DFT results

| Formula | Space group | System | Theory | Remark | Result |
|---|---|---|---|---|---|
| tetragonal Ba2GeMg4Sn3 | P-4m2, No. 115 | neutral vacancy on the tin sublattice (4-fold site), 30-atom simulation cell | SOGGA | - | electronic density of states near the Fermi level (within about 0.4 eV) 0.300 states/eV per atom |
| Y2Cu3Al2 | C2/m | - | DFT (PBEsol) | - | electronic density of states near the Fermi level (within about 0.4 eV) 0.609 states/eV per atom; Hill shear modulus 38.95 GPa; E_Hill 102.1 GPa; highest phonon frequency at q = 0 for the cell used in the calculation 303.8 cm⁻¹; ν (Hill average) 0.310; aggregate compressional wave velocity V_P 5.004 km/s |
| hexagonal P3V5 | P63/mcm, No. 193 | - | HSE03+SOC | - | electronic density of states near the Fermi level (within about 0.4 eV) 0.643 states/eV per atom |
| hexagonal B4ScY | P6/mmm, No. 191 | zirconium substitutional on yttrium, substituted fraction x = 1/9 | r2SCAN meta-GGA | - | electronic density of states near the Fermi level (within about 0.4 eV) 0.281 states/eV per atom |
| tetragonal In6YZn | P4/mmm, No. 123 | lead substitutional on indium (site 1 of 2), substituted fraction x = 1/24 | DFT (PBEsol) | - | electronic density of states near the Fermi level (within about 0.4 eV) 0.482 states/eV per atom |
| orthorhombic IrMg6 | Cmcm, No. 63 | neutral interstitial carbon, 42-atom simulation cell | r2SCAN+D3(BJ)+SOC | - | electronic density of states near the Fermi level (within about 0.4 eV) 0.403 states/eV per atom |
| Ir3Rh15Al16Ga2 | C2/m | close pair | DFT (PBEsol) | - | electronic density of states near the Fermi level (within about 0.4 eV) 0.355 states/eV per atom; energy change ΔE on forming the pair from isolated defects 0.002 eV |
| La2Ga2Sn | P4/mbm | Cd substituting for Sn, 1 in 6 | r2SCAN+SOC | - | electronic density of states near the Fermi level (within about 0.4 eV) 0.562 states/eV per atom |
| tetragonal CoFeZr4 | I422, No. 97 | - | DFT (PBEsol) | - | electronic density of states near the Fermi level (within about 0.4 eV) 1.089 states/eV per atom |
| tetragonal Ge2NpRh2 | I4/mmm, No. 139 | - | optB86b-vdW | - | electronic density of states near the Fermi level (within about 0.4 eV) 1.584 states/eV per atom; spin polarisation of the electronic states near the Fermi level 68.08 %; highest spin moment of any atom 3.800 μB |
| hexagonal N5Ti2W3 | P-6m2, No. 187 | boron substitutional on nitrogen (site 2 of 3), substituted fraction x = 1/20 | HISS+SOC | - | electronic density of states near the Fermi level (within about 0.4 eV) 0.139 states/eV per atom |
| Zr2MoAu | P4/mmm | - | HSEsol | - | electronic density of states near the Fermi level (within about 0.4 eV) 0.624 states/eV per atom |
| CaPtGe | P21/c | Al substituting for Ge, 25% Al | r2SCAN meta-GGA | - | electronic density of states near the Fermi level (within about 0.4 eV) 0.302 states/eV per atom |
| monoclinic Nb6Ta2Ti | C2/m, No. 12 | - | DFT (PBEsol) | - | electronic density of states near the Fermi level (within about 0.4 eV) 1.376 states/eV per atom |
| B2 ruthenium monoaluminide | - | gadolinium substitutional on ruthenium, 25% Gd substitution | r2SCAN meta-GGA | - | electronic density of states near the Fermi level (within about 0.4 eV) 0.490 states/eV per atom; spin polarisation of the electronic states near the Fermi level 2.49 %; total spin moment per cell 7.517 μB; highest spin moment of any atom 6.905 μB |
| orthorhombic BiGa3Pt4Sr2 | C222, No. 21 | neutral vacancy on the gallium sublattice (4-fold site), 30-atom simulation cell | r2SCAN meta-GGA | - | electronic density of states near the Fermi level (within about 0.4 eV) 0.454 states/eV per atom |
| WRh3 | P63/mmc | Fe substituting for Rh, 1 in 18 | r2SCAN meta-GGA | - | electronic density of states near the Fermi level (within about 0.4 eV) 0.645 states/eV per atom; spin polarisation of the electronic states near the Fermi level 1.08 %; total spin moment per cell 2.14 μB; highest spin moment of any atom 2.542 μB |
| Pd2Si | P-62m | Mn substituting for Si (site 1 of 2), 16.7% Mn | DFT (PBEsol) | - | electronic density of states near the Fermi level (within about 0.4 eV) 0.347 states/eV per atom; spin polarisation of the electronic states near the Fermi level 10.83 %; total spin moment per cell 4.584 μB; highest spin moment of any atom 3.925 μB |
| tetragonal C3Si2Ta | I-4m2, No. 119 | neutral interstitial hydrogen, 30-atom simulation cell | MS-PBEl | - | electronic density of states near the Fermi level (within about 0.4 eV) 0.285 states/eV per atom |
| orthorhombic CoNi2 | Immm, No. 71 | neutral vacancy on the cobalt sublattice, 27-atom simulation cell | DFT (PBEsol) | - | electronic density of states near the Fermi level (within about 0.4 eV) 1.230 states/eV per atom; spin polarisation of the electronic states near the Fermi level -62.60 %; total spin moment per cell 24.49 μB; highest spin moment of any atom 1.818 μB |
| triclinic C3Hf8N3 | P-1, No. 2 | neutral vacancy on the carbon sublattice (site 1 of 2), 28-atom simulation cell | DFT (PBEsol) | - | electronic density of states near the Fermi level (within about 0.4 eV) 0.459 states/eV per atom |
| A15 Nb3Si | - | - | HISS | - | electronic density of states near the Fermi level (within about 0.4 eV) 0.845 states/eV per atom |
| tetragonal CaCrMnP2 | I-4m2, No. 119 | strontium substitutional on calcium, substituted fraction x = 1/5 | MS-B86bl | - | electronic density of states near the Fermi level (within about 0.4 eV) 0.446 states/eV per atom; spin polarisation of the electronic states near the Fermi level -9.13 %; total spin moment per cell 17.52 μB; highest spin moment of any atom 1.911 μB |
| Hf2Nb2CN3 | P2/m | neutral B interstitial, 32-atom cell | DFT (PBEsol) | - | electronic density of states near the Fermi level (within about 0.4 eV) 0.315 states/eV per atom |
| tetragonal As2CuYb | P4/nmm, No. 129 | silicon substitutional on arsenic (8-fold site), substituted fraction x = 1/16 | HSE06 hybrid DFT | - | electronic density of states near the Fermi level (within about 0.4 eV) 0.483 states/eV per atom |
| Sb4CuNiC2S4 | Cm | - | r2SCAN meta-GGA | - | electronic density of states near the Fermi level (within about 0.4 eV) 0.416 states/eV per atom |
| trigonal S5Se3V2W2 | P3m1, No. 156 | - | optB88-vdW | - | electronic density of states near the Fermi level (within about 0.4 eV) 0.253 states/eV per atom; spin polarisation of the electronic states near the Fermi level -31.09 %; highest spin moment of any atom 0.905 μB |
| TiV2Sn | P42/mmc | Nb substituting for Ti, 25% Nb | DFT-LDA | doubtful: the cells may differ in a second way, such as a distortion that only some of them made, so their differences needn't come from the stated change | electronic density of states near the Fermi level (within about 0.4 eV) 1.393 states/eV per atom |
| orthorhombic ordered AlAs0.5Sb0.5 | Amm2, No. 38 | - | DFT (PBEsol) | - | electronic density of states near the Fermi level (within about 0.4 eV) 0.334 states/eV per atom |
| orthorhombic B2CSc | Pmma, No. 51 | - | DFT (PBEsol) | - | electronic density of states near the Fermi level (within about 0.4 eV) 0.258 states/eV per atom |
| trigonal CrNbP | P31m, No. 157 | - | r2SCAN+rVV10 | - | electronic density of states near the Fermi level (within about 0.4 eV) 0.696 states/eV per atom; highest spin moment of any atom 0.000 μB |
| monoclinic Co15Ir8MnW8 | Cm, No. 8 | - | DFT (PBEsol) | - | electronic density of states near the Fermi level (within about 0.4 eV) 0.795 states/eV per atom; spin polarisation of the electronic states near the Fermi level 0.41 %; highest spin moment of any atom 0.484 μB |